KY$_{2}$NbO$_{6}$ in R3, #146 was studied in r2SCAN+D3(BJ), where its direction-averaged optical dielectric constant equals 3.824, its long-wavelength index of refraction (isotropic average) equals 1.956 and its birefringence (n$_{e}$ − n$_{o}$) equals -0.053. Within GGA-PBEsol, calcium silicon nitride in I-42d, #122 is found to have a lowest zone-center optical phonon frequency (negative if imaginary) of 158.4 cm⁻¹, a direction-averaged optical dielectric constant of 5.068, a long-wavelength index of refraction (isotropic average) of 2.251 and a birefringence (n$_{e}$ − n$_{o}$) of -0.033.